Computed values

r2SCAN gives the Al–Si complex (Al_Ga–Si_Ga) in wurtzite gallium mononitride [P6₃mc] (charge +1, Cs symmetry, local vibrational mode: the highest of 9 found about its light atoms, mainly a stretch of N-Si) (remark: further local modes may be missing; may lie within the host's longitudinal optical band) a harmonic vibrational frequency shift on substituting ³⁰Si for the defect's ²⁸Si of -3.7 cm⁻¹ and a Δω_harm (¹⁴N → ¹⁵N at an N site 1.78 Å from the defect Si) of -14.5 cm⁻¹. r2SCAN predicts that the C–Si complex (C_Si–Si_C) in 4H-carborundum (4H polytype, charge +1, Cs symmetry, local vibrational mode: the highest of 5) (remark: may lie within the host's longitudinal optical band) has a harmonic vibrational frequency shift on substituting ³⁰Si for the defect's ²⁸Si of -2.7 cm⁻¹.